Computed values

According to r²SCAN, SrCu2Al [R-3m] has a density of states within about 0.2 eV of the Fermi level of 0.444 states/eV per atom and a mean Fermi velocity of 6.813 10⁵ m/s.
At the HSE12 level, Ag3Cd [Pm-3m] (lattice parameters set to Ag3In values) shows a lowest optical phonon at the zone centre (negative if imaginary) of 97.35 cm⁻¹.
According to HSE, GaAlNAs [R3m] has a density of states within about 0.2 eV of the Fermi level of 0.112 states/eV per atom.
At the r²SCAN level, Zr3CN2 [Immm] shows a volume of 12.4 Å³/atom.
At the SOGGA11 level, Na3IF2 [P-3m1] shows a static dielectric constant of 11.3.
At the WC level, CsKTe [F-43m] shows a mean electron effective mass of 0.32 m_e.
According to sX-LDA, GeInF5 [C2/c] has a theoretical smallest direct gap of 4.379 eV.
At the GGA-PBEsol level, MgLu3O [Pm-3m] (ε_biax = +3% in the (111) plane) shows a volume of 21.0 Å³/atom.
According to r²SCAN, Ca2MgNi2 [Immm] has a lattice constant a of 4.146 Å, a lattice constant b of 5.674 Å, a lattice constant c of 8.886 Å, a density of 3.525 g/cm³ and a mean distance to the nearest neighbour of 2.661 Å.
At the HLE16 level, Mg2Mn2SeTe3 [P-4m2] (lattice parameters set to Mg2Zn2SeTe3 values) shows a largest spin moment on one atom of 4.571 μB.
According to HSE, chalcopyrite AISe (ε_biax = +0.5% in the (110) plane) has a lowest optical phonon at the zone centre (negative if imaginary) of 31.45 cm⁻¹.
At the HSE level, ZrOsGe [P-62m] shows a theoretical band gap of 0.00 eV.